Computed values

[HSE06 hybrid DFT] ferroelectric LiNbO3, Br_O defect: r_min(Br–Li), charge state q = 0 = 2.29 Å, Br displacement from the ideal lattice site, charge state 0 = 0.37 Å, r_min(Br–Li), charge state q = -1 = 2.30 Å, Br displacement from the ideal lattice site, charge state -1 = 0.32 Å